Calculated properties

| compound | symmetry | case | method | remark | result |
|---|---|---|---|---|---|
| tetragonal Ca$_{5}$Ga$_{4}$Ge | P4/mmm | - | r²SCAN+rVV10 | - | volume per atom 23.8 Å3/atom |
| Bi4O3Te3 | R3m | - | r²SCAN+D4 | - | hole effective mass (harmonic mean over directions) 0.253 m₀ |
| ScAl5B2N8 | P3m1 | - | TM | - | hole effective mass (harmonic mean over directions) 1.091 m₀ |
| tetragonal SrAl$_{2}$ZrO$_{6}$ | P4/mmm | - | mBJ | - | hole effective mass (harmonic mean over directions) 0.942 m₀ |
| tetragonal Nb$_{5}$MoSn$_{2}$ | P$\bar{4}$m2 | biaxially strained by -2% in the (001) plane | PBEsol | - | density of states within about 0.2 eV of the Fermi energy 0.921 states/eV per atom; E$_{strained}$ − E$_{unstrained}$ 16.98 meV/atom; mean in-plane stress (negative in compression) -7.821 GPa |
| cubic Hf$_{4}$Ta$_{4}$Ti$_{7}$Mn | P$\bar{4}$3m | using the Hf$_{4}$Ta$_{4}$MnRu$_{7}$ cell parameters | AM05 | - | density of states within about 0.4 eV of the Fermi energy 1.500 states/eV per atom |
| monoclinic MnFe$_{3}$PtNi | Pm | - | BLYP | doubtful: it includes the strain energy of another functional's geometry | formation enthalpy 0.09 eV atom⁻¹ |
| monoclinic Cs$_{2}$RbKCd$_{4}$P$_{4}$ | C2/m | - | PET-OMat-S (machine-learned potential) | - | volume per atom 31.9 Å3/atom |